Simulation summary

In-Ga-Zn oxide (amorphous, 1:1:4 metal atomic ratio), O atom (bonded to 2 In and 2 Zn; 2.29 Å from the defect) at an O vacancy with one H 3.6 Å away (charge -1; as H on metal; the missing O was bonded to 2 In and 2 Zn; the metals nearest to the vacant site are In at 1.8 Å, In at 2.1 Å, Zn at 2.3 Å, Zn at 2.4 Å and In at 3.5 Å) by HSE06 on r2SCAN geometries (remark: such values missed their lab check; a learned potential made the glass; it may ionize in a larger cell; metals trap two of the electrons, and in HSE06 such forms are almost never as stable as charge +1) → quadrupole coupling C_Q of ¹⁷O 1.85 MHz
amorphous Ga-Zn-O with Ga:Zn = 5:1, O atom (bonded to 2 Ga and 1 Zn; 3.37 Å from the defect) at interstitial H (charge +1; as a hydroxyl; nearest metals Ga at 2.4 Å, Ga at 2.4 Å, Ga at 2.8 Å, Zn at 2.9 Å and Ga at 3.0 Å) by LAK on r2SCAN geometries (remark: such values missed their lab check; a learned potential made the glass) → quadrupole coupling C_Q of ¹⁷O 4.70 MHz
amorphous Ga-Zn-O with Ga:Zn = 2:1, O atom (bonded to 2 Ga and 1 Zn; 3.68 Å from the defect) at interstitial H (charge +1; as a hydroxyl; nearest metals Ga at 2.5 Å, Zn at 2.6 Å, Ga at 3.2 Å, Zn at 3.3 Å and Ga at 3.3 Å) by HSE06 on r2SCAN geometries (remark: such values missed their lab check; a learned potential made the glass; includes a lasting rearrangement of the glass) → quadrupole coupling C_Q of ¹⁷O 5.76 MHz
amorphous In-Ga-O with In:Ga = 1:1, O atom (bonded to 3 In and 1 Ga; 3.69 Å from the defect) at interstitial H (charge -1; as a hydroxyl; nearest metals Ga at 2.3 Å, Ga at 2.6 Å, In at 2.6 Å, Ga at 2.6 Å and In at 2.7 Å) by HSE06 on r2SCAN geometries (remark: such values missed their lab check; a learned potential made the glass; metals trap two of the electrons, and in HSE06 such forms are almost never as stable as charge +1; includes a lasting rearrangement of the glass) → quadrupole coupling C_Q of ¹⁷O 2.22 MHz
amorphous Ga-Zn-O with Ga:Zn = 1:1, O atom (bonded to 3 Ga; 2.60 Å from the defect) at an O vacancy (charge +2; the missing O was bonded to 2 Ga and 1 Zn; nearest metals Ga at 3.0 Å, Zn at 3.0 Å, Ga at 3.0 Å, Ga at 3.0 Å and Ga at 3.7 Å) by r²SCAN (remark: such values missed their lab check; a learned potential made the glass; includes a lasting rearrangement of the glass) → quadrupole coupling C_Q of ¹⁷O 4.07 MHz, field-gradient asymmetry η 0.33
In-Ga-Zn oxide (amorphous, 2:3:1 metal atomic ratio), O atom (bonded to 1 In and 2 Ga; 3.61 Å from the defect) at an O vacancy holding one H (charge -1; as H on metal; the missing O was bonded to 2 In and 2 Ga; nearest metals Ga at 1.8 Å, In at 2.4 Å, Ga at 2.5 Å, In at 3.1 Å and In at 3.3 Å) by LAK on r2SCAN geometries (remark: such values missed their lab check; a learned potential made the glass; it may ionize in a larger cell; metals trap two of the electrons, and in HSE06 such forms are almost never as stable as charge +1) → quadrupole coupling C_Q of ¹⁷O 5.11 MHz
In-Ga-Zn oxide (amorphous, 5:1:3 metal atomic ratio), O atom (of a hydroxyl; neighbours Zn at 2.02 Å (which has 4 O), Zn at 2.03 Å (4 O), Zn at 2.08 Å (4 O); H at 0.997 Å; 1.0 Å from the defect) at interstitial H (charge +1; as a hydroxyl; nearest metals Zn at 2.3 Å, Zn at 2.4 Å, Zn at 2.6 Å, In at 2.8 Å and Zn at 3.0 Å) by r²SCAN (remark: such values missed their lab check; a learned potential made the glass) → quadrupole coupling C_Q of ¹⁷O -3.95 MHz, field-gradient asymmetry η 0.58
amorphous In-Ga-O with In:Ga = 1:2, O atom (bonded to 3 In and 1 Ga at 2.12 to 2.20 Å), quenched structure 5, no defects by HSE06 on r2SCAN geometries (remark: such values missed their lab check; a learned potential made the glass) → quadrupole coupling C_Q of ¹⁷O 2.35 MHz
amorphous In-Zn-O with In:Zn = 1:2, O atom (bonded to 4 Zn; 3.12 Å from the defect) at an O vacancy holding one H (charge -1; as H on metal; the missing O was bonded to 4 Zn; nearest metals Zn at 1.7 Å, Zn at 1.8 Å, Zn at 2.3 Å, Zn at 3.2 Å and Zn at 3.4 Å) by r²SCAN (remark: such values missed their lab check; a learned potential made the glass; it may ionize in a larger cell; metals trap two of the electrons, and in HSE06 such forms are almost never as stable as charge +1; includes a lasting rearrangement of the glass) → quadrupole coupling C_Q of ¹⁷O -2.13 MHz, field-gradient asymmetry η 0.35
amorphous form of Ga2O3, O atom (bonded to 3 Ga; 3.63 Å from the defect) at an O vacancy holding two H (charge +2; as one H on metal and a hydroxyl; the missing O was bonded to 3 Ga; nearest metals Ga at 1.9 Å, Ga at 2.3 Å, Ga at 2.5 Å, Ga at 2.7 Å and Ga at 2.9 Å) by LAK on r2SCAN geometries (remark: such values missed their lab check; a learned potential made the glass) → quadrupole coupling C_Q of ¹⁷O 5.44 MHz
In-Ga-Zn oxide (amorphous, 1:2:1 metal atomic ratio), O atom (bonded to 2 Ga and 1 Zn; 2.80 Å from the defect) at an O vacancy holding one H (charge +1; as H on metal; the missing O was bonded to 2 In, 1 Ga and 1 Zn; nearest metals Zn at 2.0 Å, In at 2.2 Å, In at 2.3 Å, Ga at 2.5 Å and In at 3.3 Å) by LAK on r2SCAN geometries (remark: such values missed their lab check; a learned potential made the glass) → quadrupole coupling C_Q of ¹⁷O 6.00 MHz
In-Ga-Zn oxide (amorphous, 1:4:1 metal atomic ratio), O atom (bonded to 2 Ga and 1 Zn; to 1 In, 1 Ga and 1 Zn without the defect; 2.60 Å from the defect) at interstitial H (charge -1; as H on metal; nearest metals Zn at 1.8 Å, In at 1.9 Å, Ga at 2.9 Å, Zn at 2.9 Å and In at 3.1 Å) by HSE06 on r2SCAN geometries (remark: such values missed their lab check; a learned potential made the glass; usually not the lowest form at this charge; the sign means little, as η is near 1) → quadrupole coupling C_Q of ¹⁷O 4.91 MHz
amorphous In-Ga-Zn oxide (In:Ga:Zn = 5:1:6), O atom (bonded to 1 In, 1 Ga and 2 Zn; 3.03 Å from the defect) at an O vacancy holding two H (charge 0; as two H on metals; the missing O was bonded to 4 Zn; nearest metals Zn at 1.9 Å, Zn at 1.9 Å, Zn at 1.9 Å, Zn at 2.2 Å and Ga at 3.5 Å) by HSE06 on r2SCAN geometries (remark: such values missed their lab check; a learned potential made the glass) → quadrupole coupling C_Q of ¹⁷O 2.14 MHz
In-Ga-Zn oxide (amorphous, 2:1:2 metal atomic ratio), O atom (bonded to 2 In and 1 Ga; 3.35 Å from the defect) at an O vacancy (charge 0; the missing O was bonded to 1 In and 3 Zn; nearest metals Zn at 1.5 Å, In at 1.9 Å, Zn at 2.3 Å, Zn at 2.5 Å and Zn at 3.7 Å) by r²SCAN (remark: such values missed their lab check; a learned potential made the glass) → quadrupole coupling C_Q of ¹⁷O 3.88 MHz, field-gradient asymmetry η 0.53
amorphous In-Zn oxide (In:Zn = 2:1), O atom (bonded to 2 In and 2 Zn; 2.97 Å from the defect) at an O vacancy holding two H (charge 0; as two H on metals; the missing O was bonded to 1 In and 2 Zn; nearest metals Zn at 2.0 Å, In at 2.1 Å, Zn at 2.3 Å, In at 3.4 Å and In at 3.4 Å) by LAK on r2SCAN geometries (remark: such values missed their lab check; a learned potential made the glass) → quadrupole coupling C_Q of ¹⁷O 3.59 MHz
In-Ga-Zn oxide (amorphous, 1:3:6 metal atomic ratio), O atom (bonded to 1 Ga and 2 Zn; 3.36 Å from the defect) at an O vacancy (charge 0; the missing O was bonded to 4 Zn; nearest metals Zn at 1.6 Å, Zn at 1.8 Å, Zn at 1.9 Å, Zn at 2.6 Å and Ga at 3.5 Å) by HSE06 on r2SCAN geometries (remark: such values missed their lab check; a learned potential made the glass) → quadrupole coupling C_Q of ¹⁷O 5.11 MHz
amorphous In-Ga-O with In:Ga = 1:5, O atom (bonded to 1 In and 2 Ga; 2.67 Å from the defect) (the lower in coupling of 2 such) at interstitial H (charge +1; as a hydroxyl; nearest metals Ga at 2.4 Å, Ga at 2.5 Å, In at 2.5 Å, Ga at 2.7 Å and Ga at 3.3 Å) by LAK on r2SCAN geometries (remark: such values missed their lab check; a learned potential made the glass) → quadrupole coupling C_Q of ¹⁷O 5.65 MHz
amorphous In-Zn oxide (In:Zn = 5:1), O atom (bonded to 4 In at 2.09 to 2.34 Å), defect-free, quenched sample 3 by r²SCAN (remark: such values missed their lab check; a learned potential made the glass) → quadrupole coupling C_Q of ¹⁷O 2.59 MHz, field-gradient asymmetry η 0.54
amorphous In-Zn-O with In:Zn = 1:5, O atom (bonded to 1 In and 3 Zn; 3.43 Å from the defect) at an O vacancy holding one H (charge +1; as H on metal; the missing O was bonded to 2 In and 1 Zn; nearest metals Zn at 2.0 Å, In at 2.1 Å, In at 2.5 Å, Zn at 2.8 Å and Zn at 3.2 Å) by r²SCAN (remark: such values missed their lab check; a learned potential made the glass) → quadrupole coupling C_Q of ¹⁷O -2.95 MHz, field-gradient asymmetry η 0.22
In-Ga-Zn oxide (amorphous, 3:2:1 metal atomic ratio), O atom (bonded to 1 In, 1 Ga and 1 Zn; 2.71 Å from the defect) at an O vacancy (charge 0; the missing O was bonded to 1 In, 2 Ga and 1 Zn; nearest metals In at 1.6 Å, Ga at 1.6 Å, Ga at 2.7 Å, Zn at 3.1 Å and Ga at 3.2 Å) by r²SCAN (remark: such values missed their lab check; a learned potential made the glass; the structure isn't a minimum in HSE06) → quadrupole coupling C_Q of ¹⁷O 5.76 MHz, field-gradient asymmetry η 0.24
In-Ga-Zn oxide (amorphous, 10:1:1 metal atomic ratio), O atom (bonded to 4 In; 2.85 Å from the defect) at interstitial H (charge -1; as H on metal; nearest metals In at 1.8 Å, In at 2.6 Å, In at 2.9 Å, In at 3.0 Å and In at 3.1 Å) by HSE06 on r2SCAN geometries (remark: such values missed their lab check; a learned potential made the glass; the structure isn't a minimum in HSE06; usually not the lowest form at this charge) → quadrupole coupling C_Q of ¹⁷O 3.54 MHz
amorphous In-Ga-O with In:Ga = 2:1, O atom (bonded to 2 In and 2 Ga; 2.91 Å from the defect) at interstitial H (charge +1; as a hydroxyl; nearest metals In at 2.5 Å, In at 2.6 Å, In at 2.8 Å, Ga at 2.9 Å and In at 3.0 Å) by LAK on r2SCAN geometries (remark: such values missed their lab check; a learned potential made the glass; includes a lasting rearrangement of the glass) → quadrupole coupling C_Q of ¹⁷O 2.05 MHz
amorphous Ga-Zn-O with Ga:Zn = 1:5, O atom (bonded to 4 Zn; 3.06 Å from the defect) at interstitial H (charge -1; as H on metal; nearest metals Zn at 1.6 Å, Ga at 2.6 Å, Zn at 2.7 Å, Zn at 3.0 Å and Ga at 3.0 Å) by LAK on r2SCAN geometries (remark: such values missed their lab check; a learned potential made the glass; usually not the lowest form at this charge; includes a lasting rearrangement of the glass) → quadrupole coupling C_Q of ¹⁷O -1.56 MHz
amorphous In-Ga-O with In:Ga = 3:1, O atom (bonded to 2 In and 1 Ga at 1.87 to 2.33 Å), quenched structure 7, no defects by r²SCAN (remark: such values missed their lab check; a learned potential made the glass) → quadrupole coupling C_Q of ¹⁷O -3.49 MHz, field-gradient asymmetry η 0.73